DFT results

| compound | space group | case | method | nuclear quadrupole splitting of Au [mm/s] |
|---|---|---|---|---|
| Pd₆AuBi | Fm3̄m, No. 225 | 197Au nuclear gamma resonance (NGR) spectrum | DFT (r2SCAN) | 0.00 |
| Cu₂AgAu | Fm3̄m, No. 225 | 197Au nuclear gamma resonance (NGR) spectrum | DFT (r2SCAN) | 0.00 |
| Nb₆IrAu | Pm3̄, No. 200 | 197Au nuclear gamma resonance (NGR) spectrum | DFT (r2SCAN) | 0.00 |
| ErAu | Pm-3m | 197Au Mössbauer spectrum | DFT (r2SCAN) | 0.00 |
| HoCu₄Au | F4̄3m, No. 216 | 197Au nuclear gamma resonance (NGR) spectrum | DFT (r2SCAN) | 0.00 |
| BaAu | Pm3̄m, No. 221 | 197Au nuclear gamma resonance (NGR) spectrum | DFT (r2SCAN) | 0.00 |
| Li₂AuGe | F4̄3m, No. 216 | 197Au nuclear gamma resonance (NGR) spectrum | DFT (r2SCAN) | 0.00 |